{"formula": "Ta3NiSe", "sg": "P4/nmm", "xc": "r2SCAN+rVV10", "ω_p,min over all directions [eV]": 1.07, "largest principal value of the plasma frequency tensor [eV]": 3.90, "v_F (rms) [10⁵ m/s]": 3.72, "resistivity × mean free path (ρλ) [10⁻¹⁶ Ω m²]": 18.5, "best-axis ρλ product [10⁻¹⁶ Ω m²]": 12.9, "resistivity–mean free path product along the least favorable axis [10⁻¹⁶ Ω m²]": 152.1}